Calculations on bis(cyclopentadienyl)cobalt adsorbed on bare Mo(110) slab (1.12 nm² supercell) with r2SCAN+rVV10 (remark: crowded by its periodic images; the adsorbed molecule has a nearly broken bond) yield an energy change on adsorption of the intact molecule (negative if bound) of -4.42 eV.
With rev-vdW-DF2//r2SCAN+rVV10, we obtain for bis(1-dimethylamino-2-propoxo)copper adsorbed on amorphous SiO2 with 4.1 OH per nm² (1.45 nm² cell) (remark: not checked against measurements; one patch of a glass that a learned potential made; the slab has a lower form) an energy change on adsorption of the intact molecule (negative if bound) of -1.91 eV.